First-principles data

Within a hydrogen-like model (on r2SCAN's band mass), W substituting for Ta (W$_{\mathrm{Ta}}$) in Cd$_2$Ta$_2$O$_7$ (space group Fd$\bar{3}$m) (remark: a hydrogen-like estimate) is found to have a donor ionisation energy E$_C$ − E$_D$ calculated with HSE06 of 0.00 eV and a HSE06 ionization energy of the deepest defect level, measured from the nearer band edge of 0.00 eV.
Within the study of a defect in HSE06 (with r2SCAN's lattice and size correction), Br substituting for O (Br$_{\mathrm{O}}$) in Lu$_3$Ga$_5$O$_{12}$ (space group Ia$\bar{3}$d) is found to have a donor ionisation energy E$_C$ − E$_D$ calculated with HSE06 of 0.38 eV, a defect acceptor charge transition level (CTL) relative to E$_V$ from the HSE06 hybrid functional of 4.87 eV and a HSE06 ionization energy of the deepest defect level, measured from the nearer band edge of 0.38 eV.
Bi substituting for Mg (Bi$_{\mathrm{Mg}}$) in Mg$_2$CdZnSe$_4$ (space group I$\bar{4}$2m) was studied in the study of a defect in HSE06 (with r2SCAN+rVV10's lattice and size correction), where its donor ionisation energy E$_C$ − E$_D$ calculated with HSE06 equals 0.43 eV and its HSE06 ionization energy of the deepest defect level, measured from the nearer band edge equals 0.43 eV.
Ge on Mg's site in Mg2GeO4 (space group Pnma) was studied in the study of a defect in HSE06 (with r2SCAN's lattice and size correction), where its donor ionisation energy E$_C$ − E$_D$ calculated with HSE06 equals 1.88 eV and its HSE06 ionization energy of the deepest defect level, measured from the nearer band edge equals 1.88 eV.